According to r²SCAN+rVV10, a (001) slab of bismuth diselenide [#12] (top layer Se, then Bi, from the bulk band edges) has an EA of 4.02 eV.

According to r2SCAN, a (110) slab of BaMn₃(PO₄)₃ [#74] (top layer half a layer of Mn, then O, from the bulk band edges) has an EA of 4.95 eV.

At the HSE06 level, the (001) surface of Zn2SiO4 [I-42d] (ending in 2 O over half a plane of Zn and Si, from the bulk band edges) shows an EA of 3.79 eV.

According to HSE06, a (100) slab of ScAlN₂ [#26] (top layer AlN, then ScN, from the bulk band edges) has an EA of 2.56 eV.

According to r2SCAN, a (110) slab of zinc blende aluminum phosphide [#216] (top layer AlP, then AlP, from the bulk band edges) has an EA of 4.01 eV.

At the HSE06 level, a (110) slab of HgZnTe₂ [#122] (top layer Te, then HgZn, from the bulk band edges) shows an EA of 4.38 eV.

According to HSE06, a (111) slab of AlNb₄Te₄Se₄ [#216] (top layer Al, then Se, from the bulk band edges) has an EA of 4.80 eV.

At the r2SCAN level, a (010) slab of aluminum selenide [#9] (top layer AlSe₃, then Al, from the bulk band edges) shows an EA of 3.99 eV.

At the HSE06 level, the (100) surface of K3AuO [Pm-3m] (ending in KAu over K2O, from the bulk band edges) shows an EA of 1.96 eV.

At the r2SCAN level, the (100) surface of TiV2O7 [Pa-3] (ending in O over V, from the bulk band edges) shows an EA of 6.65 eV.

According to r2SCAN, a (101̄0) slab of strontium fluorapatite [#176] (top layer Sr, then O, from the bulk band edges) has an EA of -0.01 eV.

At the HSE06 level, a (011) slab of RbY(SeO₃)Cl₂ [#2] (top layer Cl, then O, from the bulk band edges) shows an EA of 2.31 eV.

At the HSE06 level, a (101̄) slab of BiIn₂GaS₆ [#11] (top layer S (out of InS), then In (out of InS) and S, from the bulk band edges) shows an EA of 4.06 eV.

According to HSE06, the (010) surface of Si2NCl5 [P21/c] (ending in Cl over Cl and Cl, from the bulk band edges) has an EA of 1.61 eV.

At the HSE06 level, a (100) slab of Li₂Ag₄P₆O₁₈·2H₂O [#2] (top layer AgO₂, then H, from the bulk band edges) shows an EA of 2.66 eV.

At the r2SCAN level, a (110) slab of AgGeNbO₅ [#15] (top layer O, then AgGeO, from the bulk band edges) shows an EA of 4.32 eV.